Calculated properties

CGe7Si4 (Cm, No. 8), neutral Si monovacancy (V_Si) (site 3 of 4), 36-atom cell | r²SCAN+SOC | density of states N(E) averaged over approximately E_F ± 0.4 eV 0.143 states/eV per atom
MgNiSi (P4/nmm, No. 129), neutral Si antisite on the Mg site (Si_Mg), 48-atom cell | r²SCAN+rVV10 | density of states N(E) averaged over approximately E_F ± 0.4 eV 0.474 states/eV per atom
AlSr (Cmcm, No. 63), neutral C interstitial (C_i), 32-atom cell | optB88-vdW | density of states N(E) averaged over approximately E_F ± 0.4 eV 0.671 states/eV per atom
PdAu2Cu2Zn2 (C2/m), Hg substituting for Zn, 1 in 8 | BEEF-vdW | density of states N(E) averaged over approximately E_F ± 0.4 eV 0.301 states/eV per atom
Rh2Ni2AsP (P4mm) | MN12-SX | density of states N(E) averaged over approximately E_F ± 0.4 eV 0.103 states/eV per atom
Ga4Pt3Y2Zn (P-4m2, No. 115), neutral Zn antisite on the Y site (Zn_Y), 30-atom cell | PBEsol | density of states N(E) averaged over approximately E_F ± 0.4 eV 0.478 states/eV per atom
GePt2Y (Pnma, No. 62) | r²SCAN+SOC | density of states N(E) averaged over approximately E_F ± 0.4 eV 0.334 states/eV per atom
AlCu2Ni3 (P-3, No. 147), neutral Ni antisite on the Al site (Ni_Al), 36-atom cell | r²SCAN+rVV10 | density of states N(E) averaged over approximately E_F ± 0.4 eV 0.708 states/eV per atom | degree of spin polarisation around E_F -42.82 % | net spin magnetisation per cell 6.102 Bohr magnetons | maximum local spin moment 0.848 Bohr magnetons
barium silicide (Cmmm, No. 65) | PBEsol | density of states N(E) averaged over approximately E_F ± 0.4 eV 0.523 states/eV per atom
TiZnZr4 (Cmmm, No. 65), neutral Zr monovacancy (V_Zr) (site 1 of 2), 36-atom cell | HSE06 | density of states N(E) averaged over approximately E_F ± 0.4 eV 0.960 states/eV per atom
AlTi5 (Cmmm, No. 65) | OFR2 | density of states N(E) averaged over approximately E_F ± 0.4 eV 1.258 states/eV per atom
La4O (R-3m, No. 166), Ba replacing La (Ba_La) (12-fold site), 1 in 28 | PBEsol | density of states N(E) averaged over approximately E_F ± 0.4 eV 1.073 states/eV per atom
Ir7Ru (Fm-3m, No. 225), neutral Ir monovacancy (V_Ir) (next to 12 Ir), 32-atom cell | r2SCAN | density of states N(E) averaged over approximately E_F ± 0.4 eV 0.932 states/eV per atom
CaCu2O3 (Pmmn, No. 59), K replacing Ca (K_Ca), 1 in 8 | PBEsol | density of states N(E) averaged over approximately E_F ± 0.4 eV 0.267 states/eV per atom
AgAl2AuSc2 (P3, No. 143) | rMS-RPBEl | density of states N(E) averaged over approximately E_F ± 0.4 eV 0.381 states/eV per atom
Ge3SiSn3 (P1, No. 1) | HSE06 | density of states N(E) averaged over approximately E_F ± 0.4 eV 0.051 states/eV per atom